Task: estimate the DFT (PBEsol) result for TbAsO4 in I41/amd.
Answer: static dielectric constant 9.7

Task: estimate the an independent-particle absorption spectrum (r²SCAN+rVV10, shifted to HSE06's gap) result for Li$_{8}$Ta$_{2}$O$_{5}$F$_{4}$ in P2/m, #10.
Answer: birefringence at 589 nm 0.639, refractive index at 589 nm 2.23 and calculated height of the onset of absorption above the band gap 0.00 eV

Q: What does r2SCAN meta-GGA give for Dy3CuGeSe7 in P63?
A: The electronic permittivity is 8.47, the lowest optical vibration at Γ is 36 cm⁻¹, the highest vibration at Γ, with the longitudinal shift is 303 cm⁻¹ and the mean frequency of the polar vibrations is 110 cm⁻¹.

Task: estimate the HSE06 hybrid DFT result for strontium tellurate in P2/c, #13.
Answer: formation energy -1.74 eV per atom

Task: estimate the DD-r²SCANH with spin-orbit coupling result for 2H-lead diiodide.
Answer: calculated band gap 2.49 eV
Measurements on it find a band gap of 2.32 eV (298 K, direct).

Task: estimate the r²SCAN, for the best-conducting or the mean polarisation result for Na$_{5}$Li$_{2}$Hg in Pmma, #51.
Answer: energy of the lowest plasmon for the best-conducting or the mean polarisation 6.86 eV

Task: estimate the HSE06 hybrid DFT result for GeAs$_{2}$S in Pmmn, #59.
Answer: calculated band gap 0.51 eV

Task: estimate the linear response in PBEsol result for YPdCu$_{4}$ in F-43m, #216.
Answer: electron-phonon coupling λ 0.34

Task: estimate the a symmetry test for piezoelectricity result for zirconyl sulphate in C2/c, #15.
Answer: size of the longitudinal piezoelectric coefficient d along c 0.0 pC/N, largest coupling of a longitudinal thickness vibration 0.0 %, largest longitudinal piezoelectric strain coefficient 0.0 pC/N, largest longitudinal piezoelectric stress coefficient 0.00 C/m², largest transverse coefficient e31,f of a clamped film 0.00 C/m² and largest longitudinal piezoelectric voltage coefficient 0 mV m/N

Task: estimate the r2SCAN meta-GGA result for cesium tetraperoxotantalate(V) in I-42m, #121.
Answer: volume 19.1 Å³ per atom

Task: estimate the r2SCAN meta-GGA result for ZnAu(CN)$_{3}$ in Ima2, #46.
Answer: density 3.01 g/cm³, energy above competing phases 295 meV/atom and cohesive energy 5.05 eV/atom

Task: estimate the self-consistent phonons (a learned potential corrected by r²SCAN, on DFT's structure as the potential relaxed it when warm) result for Cs2LaIO6 in Fm-3m (temperature: 300).
Answer: lowest static frequency in the superlattice at 300 K by SCPH in a potential corrected to r2SCAN 52 cm⁻¹, static frequency of the softest mode that doubles the cell at 300 K by SCPH in a potential corrected to r2SCAN 73 cm⁻¹, static frequency of the lowest optical mode at Γ at 300 K by SCPH in a potential corrected to r2SCAN 102 cm⁻¹, anharmonicity σ at 300 K by SCPH in a potential corrected to r2SCAN 0.21, volume at 300 K by SCPH in a potential corrected to r2SCAN 16.76 Å³ per atom and vibrational free energy at 300 K by SCPH in a potential corrected to r2SCAN 16.9 meV per atom